First-principles data

Formula; Space group; System; Theory; Surface energy γ [J m⁻²]
YRhSb; F-43m; (100) surface; DFT-r2SCAN; 1.09
Pd2Pt3Ga; P63/mcm; (11-20) surface; DFT-r2SCAN; 1.57
orthorhombic Lu2 Ni1 Si1; Amm2, no. 38; (001) surface plane, no spin; DFT-PBE; 0.96
monoclinic Cd2 K2 O3; P21/c, no. 14; (100) surface plane; r2SCAN+rVV10; 0.74
orthorhombic Li1 Mo2 Ni6; Immm, no. 71; (010) surface plane, no spin; DFT-r2SCAN; 1.23
cubic Al1 Os2 Ta1; Fm-3m, no. 225; (211) surface plane; DFT-r2SCAN; 3.53
α-thorium disilicide; -; (103) surface plane; r2SCAN+rVV10; 1.11
SrTaN2; R-3m; (10-14) surface; DFT-PBE; 0.59
δ-dinickel silicide; -; (112) surface plane, no spin; DFT-r2SCAN; 2.07
tetragonal Pt3 Si1 Sm1; P4mm, no. 99; (001) surface plane; DFT-r2SCAN; 1.44
tetragonal Al4 Ir2 Sr1; I4/mcm, no. 140; (110) surface plane, another cut; DFT-r2SCAN; 1.38
ZrAsTe; Immm; (011) surface; r2SCAN+rVV10; 0.52
orthorhombic Ba1 Ge1 Ni2 Si1; Amm2, no. 38; (100) surface plane, another cut, no spin; r2SCAN+rVV10; 1.15
NiSi3As; P-3m1; (0001) surface, no spin; DFT-r2SCAN; 0.05
L12 Pt3Sn; Pm-3m; (110) surface; DFT-r2SCAN; 1.61
tetragonal Al3 Ge1 La1; I4mm, no. 107; (103) surface plane; DFT-PBE; 0.69
CsRh2SbAs; I4mm; (001) surface; DFT-PBE; 0.23
hexagonal B2 Ce1; P6/mmm, no. 191; (10-11) surface plane; DFT-PBE; 1.56
orthorhombic Ca3 N1 P1; Pnma, no. 62; (100) surface plane; r2SCAN+rVV10; 1.00
NbP2; C2/m; (20-1) surface; DFT-r2SCAN; 1.49
YPd2Si2; I4/mmm; (112) surface; DFT-r2SCAN; 1.44
PaSi; Cmcm; (001) surface; DFT-r2SCAN; 1.51
tetragonal As1 V1 Zr1; I4/mmm, no. 139; (112) surface plane; r2SCAN+rVV10; 1.93
tetragonal O2 Pd1 Sr1; P4/mmm, no. 123; (001) surface plane, another cut; DFT-r2SCAN; 1.69